Simulation summary

Formula & Symmetry & Case & Functional & Electron affinity χ [eV] & measured \\
\hline
CrCl$_3$ (chromic chloride) & - & isolated sheet & HSEsol & 4.37 & - \\
Al2NP & P3m1 & (11-20) surface, 6.9 Å film & HSE06+D3(BJ) & 3.37 & - \\
Li3Ga2AlO6 & C2/m & (100) surface, 8.6 Å film & HSE06@PBE & 2.64 & - \\
CuLaO$_2$ & - & (11$\bar{2}$0) surface slab, ≈8-Å-thick layer & HSEsol & 1.36 & - \\
monoclinic hafnium(IV) oxide & - & (010) facet, t$_{film}$ = 10.3 Å & DFT-PBE & 1.87 & HfO2 (phase not stated): electron affinity = 2.5 eV \\
cubic TlCl (thallium monochloride) & Fm$\bar{3}$m, no. 225 & (001) facet, t$_{film}$ = 6.5 Å & PBE0@PBE & 1.67 & - \\
rutile titanium(IV) oxide & - & (001) facet, t$_{film}$ = 7.4 Å & TPSS & 4.04 & TiO2 (rutile, P42/mnm): electron affinity = 4 eV (single crystal, vacuum-reduced n-type, derived using Au work function 4.9 eV, Au Schottky barrier height) \\
tetragonal Zn$_2$MgS$_2$Se & I$\bar{4}$m2, no. 119 & (100) facet, t$_{film}$ = 6.0 Å & PBE+D3(BJ) & 3.59 & - \\
zinc-blende tin monocarbide & - & (110) facet, 7.2 Å film with H-terminated surfaces & DFT-PBE & 2.56 & - \\
monoclinic GeSi$_2$ & C2/c, no. 15 & (001) facet, 9.7 Å film with H-terminated surfaces & HSE06@PBE & 3.47 & - \\
tetragonal GaNaSe$_2$ & I4/mcm, no. 140 & (101) facet, t$_{film}$ = 9.9 Å & PBE0@PBE & 2.88 & - \\
LiLaSb2 & P4/nmm & (100) surface, 6.5 Å film & DFT-PBEsol & 2.86 & - \\